Computed values

formula & symmetry & system & functional & remark & formation energy per atom [eV per atom] \\
\hline
K$_{3}$S$_{2}$O & P3 & - & PBE+D2 & doubtful: it includes the strain energy of another functional's geometry & -1.14 \\
Heusler InCo$_{2}$Fe & Fm-3m & - & PW91 & doubtful: it includes the strain energy of another functional's geometry & 0.14 \\
ordered W$_{0.5}$Mo$_{0.5}$Te$_{2}$ & Pmn2$_{1}$ & - & LDA & doubtful: it includes the strain energy of another functional's geometry & -0.18 \\
Zr2IrAuSn2 & R3m & - & GGA-PBE & doubtful: it includes the strain energy of another functional's geometry & -0.72 \\
Al$_{2}$ZnSe$_{2}$Te$_{2}$ & C2 & - & MACE-MPA-0 (machine-learned potential) & - & -0.66 \\
MoNi & P4/nmm & - & PET-OMat-S (machine-learned potential) & - & 0.07 \\
InAl$_{5}$N$_{6}$ & C2/m & - & vdW-DF-cx & - & -1.21 \\
KMnS2 & C2/c & - & LDA & doubtful: it includes the strain energy of another functional's geometry & -0.92 \\
Nb$_{3}$Ti$_{2}$N$_{5}$ & P-6m2 & - & LDA & - & -1.69 \\
Ge$_{2}$Sb$_{4}$Se$_{3}$Te$_{5}$ & Cm & - & r²SCAN+rVV10 & - & -0.14 \\
chalcopyrite silver thioaluminate & - & - & MACE-MPA-0 (machine-learned potential) & - & -0.77 \\
ordered Mo$_{0.5}$W$_{0.5}$Se$_{2}$ & C2/m & - & rev-vdW-DF2 & doubtful: it includes the strain energy of another functional's geometry & -0.59 \\
Mo$_{2}$WReP$_{4}$I$_{4}$ & Pm & - & r²SCAN & doubtful: it includes the strain energy of another functional's geometry & 0.03 \\
NiCoFe$_{2}$ & Cmcm & - & GGA-PBEsol & - & 0.01 \\
Ni$_{2}$LaAs$_{2}$ & P4/nmm & - & GGA-PBE & doubtful: it includes the strain energy of another functional's geometry & -0.87 \\
Hf4Zr2Se7S5 & - & sheet & PET-MAD-S 1.6 (machine-learned potential) & - & -1.65 \\